Computed values

Formula & Symmetry & System & Method & Remark & Isotropic ¹⁷⁷Hf hyperfine coupling a [MHz] & Axial ¹⁷⁷Hf hyperfine coupling b (A∥ = a + 2b) [MHz] \\
\hline
baddeleyite-type hafnium oxide & - & Sr$_{\mathrm{Hf}}$–H$_{\mathrm{i}}$ complex, charge 0, spin 1/2, about C1 symmetry, nucleus: Hf with 7 O at 2.02 to 2.44 Å, 2.03 Å from the atom with the most spin & PBEsol on HSE06 geometries & this charge is never the stable one; the isotropic part lacks core polarization & -16.8 & -0.71 \\
HfZrO4 & Pc & F on O's site next to N on O's site, polar orthorhombic phase, Hf and Zr in alternate (001) planes, charge +1, spin 1/2, on the O site with 1 Hf and 2 Zr at a mean 2.11 Å and the O site with 2 Hf and 1 Zr at a mean 2.11 Å, about C1 symmetry, nucleus: Hf with 1 N at 2.11 Å and 6 O at 2.12 to 2.23 Å, 2.11 Å from the atom with the most spin & HSE06 & this charge is never the stable one; the isotropic part lacks core polarization & -25.2 & 0.66 \\